HLE16 run on AgCuCdSiSe4 in I-4 finished: conduction-band effective mass = 0.20 m0
DFT-r2SCAN run on tetragonal Ba4 Bi1 O1 P1 in #107 finished: conduction-band effective mass = 0.26 m0
DFT-r2SCAN run on rhombohedral Ba4 Ca1 Te5 in #166 finished: conduction-band effective mass = 0.38 m0
LMBJ run on tetragonal Ag1 Al1 O4 Zn2 in #121 finished: conduction-band effective mass = 0.39 m0
r2SCAN+D4 run on orthorhombic H5 K1 Na2 Zn1 in #71 finished: conduction-band effective mass = 0.37 m0
SCAN+rVV10 run on CaMg2NAs in P4/mmm finished: conduction-band effective mass = 0.05 m0
WC run on monoclinic Br4 Ca1 Tl2 in #12 finished: conduction-band effective mass = 0.53 m0
DFT-HSE06 run on rhombohedral Al1 Ga1 In3 N5 in #160 finished: conduction-band effective mass = 0.13 m0
DFT-r2SCAN run on MgPb3Sn2Te6 in P3m1 finished: conduction-band effective mass = 0.15 m0
mBJ run on trigonal C2 Hf1 Si1 in #156 finished: conduction-band effective mass = 0.42 m0
DFT (LDA) run on CaLaAsTe in R3m finished: conduction-band effective mass = 0.32 m0
DFT (LDA) run on tetragonal Bi1 Cl1 O2 Sn1 in #107 finished: conduction-band effective mass = 0.25 m0